Computed values

O-deficient, Sr-doped monoclinic ZrO2 (P21/c), 3.12% of cation sites holding Sr and 1.56% of O sites empty for charge neutrality (clamped to the polar phase's (001) plane at -1% biaxial strain, in its own lowest orientation, one quasi-random Zr31SrO63 cell) was studied in r2SCAN+rVV10, where its ECN of Sr equals 5.6, its mean bond distance of Sr to its bonded neighbours equals 2.394 Å, its ECN of Zr equals 6.6, its mean bond distance of Zr to its bonded neighbours equals 2.129 Å, its ECN of O equals 3.4 and its mean bond distance of O to its bonded neighbours equals 2.131 Å.
The etch step (*Si)3Si• + CF4(g) → (*Si)3SiF + CF3(g) (the dangling bond taking F from CF4) on F-terminated Si(111) with one F per top-layer Si atom (1.15 nm² cell) was studied in transition-state theory on HSE06-D3(BJ)//r2SCAN+rVV10 (remark: this method missed its lab check on barriers; semilocal DFT tends to lower or remove radicals' barriers), where its log10 of the rate per vacant site in s⁻¹ for barrier crossing from the gas phase, 1 Torr and 25 °C equals -18.8, its log10 of the rate per vacant site in s⁻¹ for barrier crossing from the gas phase, 1 Torr and 250 °C equals -9.2, its log10 of the rate per vacant site in s⁻¹ for barrier crossing from the gas phase, 1 Torr and 600 °C equals -3.9 and its log10 of the unimolecular rate constant in s⁻¹ at 25 °C, adsorbed state to transition state equals -10.3.
Within HSE06, substitutional F on the O site in hexagonal lanthanum(III) oxide (on the 1a site with 6 La + 6 O neighbours at a mean 2.94 Å, with the pure elements as reservoirs) (remark: a lower state may be missing; not checked against measurements) is found to have a formation energy ΔE_f with the Fermi level at the center of the bandgap of -1.65 eV, a q minimizing the formation energy E_f(q) at E_F = E_g/2 above the VBM of 1 e and a formation energy in the +1 charge state with the Fermi level at the valence band maximum of -4.29 eV.
Within PBEsol, wurtzite GaN with Zn on 4.17% of the cation sites and Ta on 2.08% of the cation sites (stress-free, one quasi-random Ga45Zn2TaN48 cell) (remark: not checked against measurements) is found to have a static dielectric constant in the c-plane, strain-clamped of 10.46 and a static dielectric constant parallel to c at constant strain, ε_∥^S of 11.73.
the fifth transition state in the aqueous cleavage of the Si-N bond of Si(NH2)3-NHSiH3 (a cluster model of silicon nitride) by acid hydrolysis with H3O⁺ (3 further explicit waters, etchant at 1 mol/L, associative path; at this point: H transfer) was studied in ωB97M-V/SMD//B3LYP-D4, where its Si(central)–N(leaving) Wiberg index equals 0.53, its IAO net charge q(Si) of the central atom equals 1.74 e and its intrinsic atomic orbital (IAO) charge of the departing nitrogen equals -1.01 e.
Within r2SCAN-D4/SMD//B3LYP-D4, the aqueous cleavage of the Si-C bond of SiF3-CH3 (a cluster model of a low-k organosilicate) by water (no further explicit waters, etchant at 1 mol/L, direct path with no adduct) (remark: this method missed its lab check) is found to have a free energy of activation ΔG_act (25 °C, max. rise from reactants or any prior minimum) of 179.0 kJ/mol and a log10 k (Eyring, per bond, k in s⁻¹, 25 °C, pure water) of -18.6.
An F atom (bonded to Ti, and to Rh of the surface; one of 3 alike) of intact adsorbed TiF4 on clean Rh(111) (coverage 1.01 per nm²) was studied in RPBE ΔSCF on r2SCAN+rVV10 geometries (remark: its lab check passed, but had no case like this), where its Fermi-referenced F 1s XPS binding energy calibrated to a single measured peak equals 683.41 eV.
A Ga atom (bonded to 4 O; 3.28 Å from the defect) at interstitial H (charge -1; as a hydroxyl; nearest metals Zn at 2.3 Å, Zn at 2.5 Å, Zn at 2.6 Å, In at 2.7 Å and Ga at 3.3 Å) in amorphous InGaZnO4 was studied in LAK on r2SCAN geometries (remark: such values missed their lab check; a learned potential made the glass; it may ionize in a larger cell; metals trap two of the electrons, and in HSE06 such forms are almost never as stable as charge +1), where its ⁷¹Ga quadrupolar coupling constant C_Q equals -17.2 MHz.
L21 Ni2ScAl (averaged over orientations, single crystal with fully diffuse surfaces) was studied in RPBE + a Boltzmann size-effect model (remark: not checked against measurements; its bulk resistivity comes from a calculation that missed its lab check), where its ρ(295 K) of a square wire, w = h = 5 nm equals 34.2 micro-ohm cm, its ρ(295 K) of a square wire, w = h = 10 nm equals 23.6 micro-ohm cm, its ρ(295 K) of a square wire, w = h = 20 nm equals 18.6 micro-ohm cm and its ρ(295 K) of a square wire, w = h = 50 nm equals 15.8 micro-ohm cm.
Within r2SCAN+rVV10, Ca and Ti co-doped wurtzite AlN (16.7% and 16.7% of cation sites, respectively) ((0001) film at +2% biaxial strain, one quasi-random Al32Ca8Ti8N48 cell) (remark: this method missed its lab check) is found to have an ε∞ (E ⊥ c) of 5.21 and an optical dielectric constant along the c-axis of 5.41.
the dissociation of adsorbed BH3 into adsorbed BH2 and H on O-precovered Mo(110) (8.0 O atoms per nm²) (1.12 nm² cell) was studied in harmonic transition-state theory on optB88-vdW//rev-vdW-DF2 (remark: the same calculation in rev-vdW-DF2 missed its lab check on clean surfaces' barriers; the layer rearranges into a higher form than its reference, and a lower one may exist), where its log10(k_1/s⁻¹), forward step, T = 200 °C equals 10.8, its log10(k_1/s⁻¹), forward step, T = 300 °C equals 11.3 and its log10(k_1/s⁻¹), forward step, T = 400 °C equals 11.6.
thermally activated ALD of PtSi using PtF6/SiH2I2 cycles on PtSi(011) terminated by silicon (cell edges b < a < c) (doses: 10 Pa for 2 s then 100 Pa for 10 s, with 5 s purges) was studied in a mean-field microkinetic model on r2SCAN+rVV10//rev-vdW-DF2 (worse than guessing on published processes) (remark: this model missed its lab check; saturation is unsure, as dense layers rebuild the surface; no growth of PtSi; that may be false, as this functional puts deposition too far uphill; not yet steady), where its net growth per cycle (GPC) of Pt at 100 °C equals 0.00 atoms/nm², its net growth per cycle (GPC) of Si at 100 °C equals 0.00 atoms/nm², its net growth per cycle (GPC) of Pt at 400 °C equals -0.011 atoms/nm² and its net growth per cycle (GPC) of Si at 400 °C equals -0.011 atoms/nm².
Within r2SCAN+rVV10, wurtzite Al0.75Sc0.25N with Si on 6.25% of the cation sites and compensating vacancies on 2.08% of the cation sites ((0001) film at +2% biaxial strain, one quasi-random Al32Sc12Si3N48 cell) is found to have a mean Z*_⊥(Al), perpendicular to c of 2.63 e, an average Born effective charge of Al, ∥ c of 2.77 e, a mean Z*_⊥(Sc), perpendicular to c of 2.98 e, an average Born effective charge of Sc, ∥ c of 3.36 e, a mean Z*_⊥(Si), perpendicular to c of 3.22 e and an average Born effective charge of Si, ∥ c of 3.40 e.
Within B2GP-PLYP-D3(BJ)//ωB97X-D3(BJ), the gas-phase dissociative ionization e⁻ + ZrCl(NMe2) → ZrCl⁺ + NMe2 + 2 e⁻ (remark: not checked against measurements; a ground state's spin is unsure) is found to have a thermochemical reaction threshold ΔE(0 K) of 10.64 eV.
InP (space group F-43m) doped with 3.1×10²⁰ cm⁻³ Si occupying 1.56% of the P sublattice (periodic array of neutral dopants, at the undoped r2SCAN+rVV10 lattice, site symmetry -43m) was studied in r2SCAN (remark: not checked against measurements), where its mean nearest-neighbour distance of silicon equals 2.539 Å, its Si off-centering distance equals 0.00 Å and its average first-shell distance around the replaced atom in the undoped lattice equals 2.549 Å.
Within transition-state theory on r2SCAN+rVV10, tricarbonyl(trimethylenemethane)ruthenium adsorbed on a full inhibitor layer of acetylacetone (enol) (bound by Hacac + OH* → C5H7O2* + H2O; 3.3 per nm²) on OH-terminated amorphous HfO2 (6.7 OH nm⁻²) (1.19 nm² cell, gas at 10 Pa) (remark: not checked against measurements; one patch of a glass that a learned potential made; with estimated vibrations) is found to have a log10 θ_mol,eq (fractional, non-reactive) at 250 °C of -9.2.